1. ZnCu2Y (P6_3/mmc): DFT (r2SCAN) bulk elastic modulus 90 GPa
2. NF3 (P63mc): DFT (r2SCAN) bulk elastic modulus 4 GPa
3. Ti2Sn8O5 (P21): DFT (r2SCAN) bulk elastic modulus 52 GPa
4. CaGe (Pnma): DFT (r2SCAN) bulk elastic modulus 51 GPa